(111)A-oriented InP with a clean 2×2 surface, reaction As2(g) → As2* (adsorption of a growth species), 1.80 nm² supercell by ωB97M-V//r2SCAN+rVV10 (remark: not checked against measurements) → adsorption energy E_ads (negative if bound) -1.04 eV